r2SCAN meta-GGA predicts that an O atom (bonded to 1 In and 2 Ga; 2.47 Å from the defect) at interstitial H (charge +1; as a hydroxyl; nearest metals Ga at 2.4 Å, In at 2.6 Å, Ga at 2.9 Å, In at 3.0 Å and In at 3.2 Å) in amorphous In-Ga-O with In:Ga = 1:1 (remark: not checked against measurements; a learned potential made the glass; without the cell's charged background, about 0.2 eV higher per unit of positive charge; with the core hole its sign may differ) has an initial-state contribution to the O 1s binding energy shift from the average over O atoms in the defect-free film of 0.20 eV and an initial-state O 1s core-level shift (CLS) from the same atom's binding energy in the pristine structure of 0.24 eV.